According to HSE06 on r2SCAN geometries, an In atom (bonded to 5 O; 2.84 Å from the defect) at interstitial H (charge +1; as a hydroxyl; nearest metals Zn at 2.5 Å, Zn at 2.5 Å, In at 2.6 Å, In at 2.8 Å and In at 3.1 Å) in InGaZnO4 in the amorphous state (remark: such values missed their lab check, which had only other elements; a learned potential made the glass; includes a lasting rearrangement of the glass) has a quadrupole coupling C_Q of ¹¹⁵In of 270 MHz.